[r²SCAN] Pt7Mn (space group I4/mmm, No. 139), neutral Vac_Pt defect (site 1 of 3), cell size N_atoms = 32: average outward movement of the atoms coordinating the defect site = -0.062 Å, largest displacement of a host atom = 0.065 Å
[EV93] Na2MnTeO6 (space group R3): largest local magnetic moment (spin contribution) = 2.778 μ_B
[HISS] Ag4SiSe4 (space group Cm, No. 8), (010) surface plane, 8.8-Å-thick slab: electron affinity χ = 5.18 eV
[HSE06+D3(BJ)] VTiHfSe6 (space group Cm, No. 8), ultrathin sheet, 1L: DOS near E_F (about ±0.2 eV) = 0.168 states/eV per atom, degree of spin polarisation around E_F = 33.22 %, largest local magnetic moment (spin contribution) = 1.718 μ_B
[r²SCAN] ZrCuSiP (space group P4/nmm), (100) surface, 7.1 Å film: specific surface energy = 1.90 J/m2
[HISS] CoC4N2H8O4 (space group C2/m, No. 12), ultrathin sheet, thickness of 2 layers: electron affinity χ = 2.37 eV
[PET-OMat-S (machine-learned potential)] PdPt3Zr2Si4 (space group P-4m2, No. 115), neutral Zr_i defect, 40-atom supercell, referenced to the pure elements: formation energy = 3.79 eV
[HSE06] Zr3AuN (space group Pm-3m): computed energy gap = 0.00 eV
[rVV10] Si2Se (space group Cmcm, No. 63), ultrathin sheet, thickness of 2 layers (remark: doubtful: the gap is so narrow that the bands may be crossed or inverted): computed energy gap = 0.04 eV
[r²SCAN+SOC] Ti4InSiC2 (space group P-6m2), (11-20) surface, 4.6 Å film (remark: doubtful: it includes the strain energy of another functional's geometry): specific surface energy = 2.35 J/m2
[MS-PBEl] Rh2LaB2N (space group I4/mmm, No. 139), Cl_N defect, site fraction 1/5: DOS near E_F (about ±0.4 eV) = 0.232 states/eV per atom
[MACE-MPA-0+D3(BJ) (machine-learned potential)] CdPbS2 (space group P1, No. 1), Zn_Cd defect (site 3 of 3), site fraction 1/6: substitutional energy = 0.26 eV
[PBEsol] Pd2Co5Fe7 (space group P4/mmm, No. 123): incompressibility = 208 GPa
[HSE06] kyanite (Al₂SiO₅), bismuth replacing aluminum (site 4 of 4), site fraction 1/8: unit-cell parameter a = 5.763 Å, cell length b = 7.290 Å, cell parameter along the c axis = 8.171 Å, mean distance between the dopant and its 6 nearest neighbours = 2.266 Å, per-atom volume change ΔV/V_0 = 9.342 %
[DSH] YGe2TaO8 (space group I-4m2, No. 119), S_O defect (site 1 of 2), dopant: S, 12.5%: computed largest gap near E_F = 4.412 eV, computed energy gap between occupied and unoccupied states = 4.412 eV
[PBEsol+DMFT] full-Heusler Co2FeGe, Mg_Co defect, dopant: Mg, 25%: max. long-lived d moment (PM state) = 2.028 μ_B, largest instantaneous d-shell magnetic moment = 2.394 μ_B
[PBEsol] Al3ZnTi2 (space group Cmmm, No. 65), (100) surface plane, 3.8-Å-thick slab: specific surface energy = 1.99 J/m2
[r²SCAN] AlGa5AsSb5 (space group Pm, No. 6), neutral F_i defect, cell size N_atoms = 24 (remark: doubtful: the moment doesn't fit the electron count, so bands are partly filled on this k-mesh): total magnetic moment per cell = 0.704 μ_B, largest local magnetic moment (spin contribution) = 0.148 μ_B
[r²SCAN+rVV10] CoCaAsO4F (space group C2/c, No. 15), neutral Vac_Ca defect, cell size N_atoms = 32 (remark: doubtful: the cell isn't fully relaxed): total magnetic moment per cell = 14 μ_B, largest local magnetic moment (spin contribution) = 2.909 μ_B
[r²SCAN+SOC] InZnLaMg (space group F-43m, No. 216), (110) surface plane, 5.1-Å-thick slab: workfunction = 3.30 eV
[r²SCAN] Bi2PdLa, film with its surfaces parallel to the (101) planes, about 8 Å thick, orientation given in the ordered crystal's axes, with antimony in place of the outermost bismuth: DOS near E_F (about ±0.2 eV) = 0.616 states/eV per atom
[DSH] hexagonal InGaO3 (space group P63/mmc), Re substituting for Ga, 1 in 6: largest local magnetic moment (spin contribution) = 3.164 μ_B
[HSE06] Ir2CoAl, (11-20) film, about 8 Å thick: DOS near E_F (about ±0.2 eV) = 0.381 states/eV per atom, degree of spin polarisation around E_F = 30.82 %, largest local magnetic moment (spin contribution) = 2.182 μ_B
[PBEsol] SnNiHf4 (space group P4/mcc, No. 124), Ge_Sn defect, site fraction 1/4: DOS near E_F (about ±0.4 eV) = 1.023 states/eV per atom